First-principles data

Compound  System  Functional  Ionization energy [eV]
ordered SnS₁.₅Se₀.₅  nanosheet  HSE06  7.11